Calculated properties

compound, space group, method, real part of the dielectric function at 633 nm, imaginary part of the dielectric constant at a wavelength of 633 nm
Sc2IrAuC, P4/mmm, DFT (r2SCAN), 0.06, 14